alpha-cristobalite SiO2 (101) surface carrying 4.9 × 10¹⁴ single silanols/cm², band of the Si-O stretch of OH bonded to In and Si (mixed with the motion of the slab's own bonds; one mode per cell) at the reacting site after the step O-H* + InMe3 → O-InMe2* + CH4, in-plane cell area of 1.6 nm²
functional: r2SCAN+rVV10
remark: the product may have lower forms
average length of the stretching bonds: 1.660 angstrom
longitudinal Cartesian force constant between the bonded atoms: 21.0 eV/Å²
band composition (share of the assigned motion): 70 %

H-covered Si(001)-2×1, band of the Si-B stretch of BH2 bonded to two Si (mixed with the wag of BH2 bonded to two Si; motion of the slab's own bonds; the higher in wavenumber of 2 such; one mode per cell) at the reacting site after the step BH3(g) + H* → BH2* + H2(g) (at a surface Si atom), 2.4 nm² cell
functional: rev-vdW-DF2
remark: the product may have lower forms
average length of the stretching bonds: 1.938 angstrom